Simulation summary

With rev-vdW-DF2, we obtain for SiH3Cl on the CH3-modified TaSi2(10-12) slab (silicon termination, initial CH3 surface density 7.9 per nm²) (slab area 1.53 × 10⁻¹⁴ cm² per cell) (remark: the surface itself rearranges; an adsorbed state may be short-lived; it may split as it lands; the layer has a lower arrangement that the search missed) a shortest bond from adsorbate Si to surface Ta of 2.54 Å, a shortest bond from adsorbate Si to surface Si of 2.74 Å, a shortest bond from adsorbate H to surface Ta of 1.84 Å, a longest Si-H bond length within the adsorbate of 1.81 Å and a Si-Cl bond length within the adsorbate of 2.14 Å.